When the reaction COOH* → CO* + OH* on Si/Ti-terminated Ti5Si3(0001) is calculated with RPBE//rev-vdW-DF2 (remark: the program warned about an electronic state), the activation barrier from the adsorbed reactant is 0.03 eV.

We ran r2SCAN on r2SCAN+rVV10 geometries on a surface O atom (bonded to 2 Ta; 2.0 Å below the adsorbate-free surface's top heavy atom) beside the adsorbed product of the step O-H* + O-AlEt2* → (O)2AlEt* + C2H6 (earlier: AlEt3 monomer binds at O-H and loses Et as C2H6) on amorphous Ta2O5 with 4.7 OH per nm² (coverage 0.79 per nm²) (remark: one small patch, and a learned potential made the glass; the surface is metastable, as it has a lower form; the product may have lower forms) and found that its Bader charge of O (ground state) is -1.17 e and its Bader charge of O (with the core hole, counting its charge) is -0.72 e.

We ran harmonic transition-state theory on RPBE//rev-vdW-DF2 on the reaction Ru(CH3)Cp(CO)2* → Ru(CH3)Cp(CO)* + CO* on Ru(0001) precovered with 7.5 NH per nm² (1.59 nm² cell) (remark: the layer has a lower arrangement that the search missed; may be too fast, as any rise to the separated fragments isn't counted) and found that its log10 of the reaction probability per collision from the gas (300 °C, if the layer doesn't block it) is -13.8.

When a Nb adatom on Pd(100) is calculated with transition-state theory on RPBE with PBEsol's prefactor (remark: the same calculation in r2SCAN+rVV10 missed its lab check on barriers; the adatom is metastable, as it's lower once it enters or rearranges the surface; the program warned about an electronic state; the slab's magnetism may be an artefact), the rate per path of hopping in the easiest direction (25 °C) is 6e-18 s⁻¹, the rate per path of hopping in the easiest direction (100 °C) is 5.9e-12 s⁻¹, the rate per path of hopping in the easiest direction (250 °C) is 4e-05 s⁻¹ and the rate per path of hopping in the easiest direction (400 °C) is 0.25 s⁻¹.

We ran RPBE//rev-vdW-DF2 on the reaction CH3CH2I* → CH2CH2I* + H* on Ir(111) precovered with 1.9 (Cp) per nm² (1.61 nm² cell) (remark: the layer has a lower arrangement that the search missed; further bonds break past the saddle; the reactant is unbound in this method, so this means little) and found that its activation barrier from the adsorbed reactant is 0.45 eV.

We ran HSE06 on r2SCAN+rVV10 geometries on AbBcA BaCcB-stacked bilayer In2S3 (α-In2Se3 structure) with the tetrahedral sides facing outward (at -2% biaxial strain, sites lettered from the bottom, anions in capitals) (remark: not checked against measurements; a layer's own planes slip at some shifts, so it may keep its form only by symmetry) and found that its valence band maximum relative to the vacuum above (at 0.17 of the way from Γ to M) is -5.869 eV, its share of the valence band maximum on layer 1 from the bottom is 48 %, its share of the valence band maximum on layer 2 from the bottom is 52 %, its conduction band minimum relative to the vacuum above (at Γ) is -3.871 eV, its share of the conduction band minimum on layer 1 from the bottom is 52 % and its share of the conduction band minimum on layer 2 from the bottom is 48 %.

When the N-Si pair (NO–SiY) in cubic O3Y2 (space group Ia-3, #206) (charge +3, spin 1/2, on the Y site with 6 O at a mean 2.28 Å, about C1 symmetry, nucleus: O with 3 Y at 2.17 to 2.19 Å, 2.99 Å from the atom with the most spin) is calculated with r2SCAN on HSE06 geometries (remark: in a test radical the isotropic part was over 25% off the all-electron value), the isotropic ¹⁷O hyperfine coupling a is -8.24 MHz and the axial ¹⁷O hyperfine coupling b (A∥ = a + 2b) is -5.01 MHz.

We ran rev-vdW-DF2 on gaseous Cr(C12H20N)2 (C12H20N has SMILES CC(C)(C)c1ccc(C(C)(C)C)[n-]1) (from the crystal with space group P-421c, 4 formula units per primitive cell) and found that its dipole moment is 1.51 D, its mean Cr-N bond length is 2.175 Å and its mean Cr-C bond length is 2.137 Å.